Simulation summary

## Hf3Cu4 (I4/mmm)
r²SCAN results
formation energy: -0.15 eV/atom

## AuZnZr2 (Pmmn, orthorhombic)
r²SCAN results
formation energy: -0.41 eV/atom

## Ga6O14Sr5 (Cmc21, orthorhombic)
HSE results
formation energy: -2.41 eV/atom

## LuRuO4 (P21/c)
r²SCAN results
formation energy: -2.22 eV/atom